Simulation summary

Q: What does phonons alone in r²SCAN, at 300 K give for orthorhombic Pd2B (space group Pnnm)?
A: The electron λ_mfp (300 K, r2SCAN, any SOC correction applied) is 11.7 nm and the r2SCAN electron-phonon resistivity at room temperature, SOC-corrected where applicable is 11.20 micro-ohm cm.

Task: estimate the the Boltzmann equation for a metal (on r²SCAN's electron-phonon coupling, with PBEsol's spin-orbit correction) result for orthorhombic BaPt3Zn2 (space group Cmcm).
Answer: electron λ_mfp (300 K, r2SCAN, any SOC correction applied) 2.7 nm, r2SCAN electron-phonon resistivity at room temperature, SOC-corrected where applicable 113.38 micro-ohm cm, electrical resistivity of a square nanowire 8 nm wide at room temperature (r2SCAN, with any SOC correction) 135.0 micro-ohm cm, Drude relaxation time at room temperature (r2SCAN, with any spin-orbit correction) 6.9 fs, ρ_max/ρ_min over crystal directions 1.04 and e-ph-limited resistivity at room temperature, minimised over current direction 111.05 micro-ohm cm